Li4Y3BiS8 (R-3m); r²SCAN shifted to the HSE06 gap; real part of the refractive index at 589 nm with the electric field perpendicular to c 2.64; index of refraction along c at a wavelength of 589 nm 2.51
monoclinic TcPdI6 (C2/m, no. 12); r²SCAN+rVV10 shifted to the HSE06 gap; refractive index at 589 nm nearly normal to the ab plane 2.98; index of refraction for a-polarized light (589 nm) 3.11; refractive index at 589 nm for light polarized at 8° to b 3.45
monoclinic FeSrF5 (C2/c, no. 15); r²SCAN+U shifted to the HSE06 gap; index of refraction along c at a wavelength of 589 nm 1.46; refractive index for 589 nm light polarised parallel to the b-axis 1.46; index of refraction for 589 nm light polarized perpendicular to the bc-plane 1.50
NiSb3(PO4)6 (R3); r²SCAN+U shifted to the HSE06 gap; real part of the refractive index at 589 nm with the electric field perpendicular to c 1.78; index of refraction along c at a wavelength of 589 nm 1.74
rhombohedral MnNi3Mg3O8 (R-3m, no. 166); r²SCAN+U shifted to the HSE06 gap; real part of the refractive index at 589 nm with the electric field perpendicular to c 2.07; index of refraction along c at a wavelength of 589 nm 2.10
tetragonal SmRbS4 (P4/nbm, no. 125); r²SCAN+rVV10 shifted to the HSE06 gap; real part of the refractive index at 589 nm with the electric field perpendicular to c 2.55; index of refraction along c at a wavelength of 589 nm 2.19
trigonal IrKRb2Cl6 (P-3m1, no. 164); r²SCAN+rVV10 shifted to the HSE06 gap; real part of the refractive index at 589 nm with the electric field perpendicular to c 1.71; index of refraction along c at a wavelength of 589 nm 1.72
BaGeSe2 (C2/c); r²SCAN+rVV10 shifted to the HSE06 gap; refractive index for 589 nm light polarised parallel to the b-axis 2.87; index of refraction at 589 nm along a principal axis tilted 15° from a 2.95; n(589 nm) at 16° from c 3.23
tetragonal ScCu2O4 (I4_1/a, no. 88); r²SCAN shifted to the HSE06 gap; real part of the refractive index at 589 nm with the electric field perpendicular to c 3.09; index of refraction along c at a wavelength of 589 nm 3.79
BaMn2(P2O7)2 (P-1); r²SCAN+U shifted to the HSE06 gap; RI (λ = 589 nm, ⊥ ab plane) 1.63; index of refraction at 589 nm along a principal axis tilted 45° from a 1.75; refractive index at 589 nm for light polarized at 29° to b 1.80
C14H12O8S (P-1); r²SCAN+rVV10 shifted to the HSE06 gap; refractive index at 589 nm for light polarized at 21° to b 1.62; index of refraction at 589 nm along a principal axis tilted 27° from a 1.79; n(589 nm) at 22° from c 1.86
AgPbScF6 (P-31c); r²SCAN shifted to the HSE06 gap; real part of the refractive index at 589 nm with the electric field perpendicular to c 1.63; index of refraction along c at a wavelength of 589 nm 1.61
monoclinic KH3S2O8 (P2_1/c, no. 14); r²SCAN shifted to the HSE06 gap; n(589 nm) at 8° from c 1.49; refractive index for 589 nm light polarised parallel to the b-axis 1.52; n (λ = 589 nm, E nearly ⊥ bc) 1.54
NaGdPd2F8 (I422); r²SCAN shifted to the HSE06 gap; real part of the refractive index at 589 nm with the electric field perpendicular to c 1.64; index of refraction along c at a wavelength of 589 nm 1.72
monoclinic Y2NdRb3S6 (C2/m, no. 12); r²SCAN+rVV10 shifted to the HSE06 gap; RI (λ = 589 nm, ⊥ ab plane) 2.17; index of refraction for a-polarized light (589 nm) 2.28; refractive index for 589 nm light polarised parallel to the b-axis 2.28
triclinic C18H18N2O8 (P-1, no. 2); r²SCAN+rVV10 shifted to the HSE06 gap; refractive index at 589 nm for light polarized at 24° to b 1.54; refractive index at 589 nm nearly normal to the ab plane 1.83; index of refraction at 589 nm along a principal axis tilted 37° from a 1.88
rhombohedral VTaMg2O6 (R3, no. 146); r²SCAN+U shifted to the HSE06 gap; real part of the refractive index at 589 nm with the electric field perpendicular to c 2.05; index of refraction along c at a wavelength of 589 nm 2.03
orthorhombic NaUO5C (Pmn2_1, no. 31); r²SCAN+U shifted to the HSE06 gap; index of refraction for a-polarized light (589 nm) 1.68; refractive index for 589 nm light polarised parallel to the b-axis 1.64; index of refraction along c at a wavelength of 589 nm 1.77
monoclinic Cu4Gd4K2S9 (C2/m, no. 12); r²SCAN shifted to the HSE06 gap; index of refraction at 589 nm along a principal axis tilted 13° from a 2.65; refractive index for 589 nm light polarised parallel to the b-axis 2.70; n(589 nm) at 33° from c 2.81
AgPb5Br12 (C2/m); r²SCAN+rVV10 shifted to the HSE06 gap; n(589 nm) at 32° from c 2.24; refractive index for 589 nm light polarised parallel to the b-axis 2.35; index of refraction at 589 nm along a principal axis tilted 46° from a 2.51
rhombohedral TmDy3Li4S8 (R-3m, no. 166); r²SCAN shifted to the HSE06 gap; real part of the refractive index at 589 nm with the electric field perpendicular to c 2.48; index of refraction along c at a wavelength of 589 nm 2.37
triclinic C18H18AuN6NaO2S6 (P-1, no. 2); r²SCAN+rVV10 shifted to the HSE06 gap; n(589 nm) at 45° from c 1.65; index of refraction at 589 nm along a principal axis tilted 44° from a 2.04; refractive index at 589 nm for light polarized at 51° to b 3.00
trigonal NpMgNaBr6 (P-31c, no. 163); r²SCAN+rVV10 shifted to the HSE06 gap; real part of the refractive index at 589 nm with the electric field perpendicular to c 1.83; index of refraction along c at a wavelength of 589 nm 1.78
Pb3Te2I2 (C2/m); r²SCAN shifted to the HSE06 gap+SOC; index of refraction at 589 nm along a principal axis tilted 30° from a 4.18; refractive index for 589 nm light polarised parallel to the b-axis 4.66; n(589 nm) at 21° from c 4.51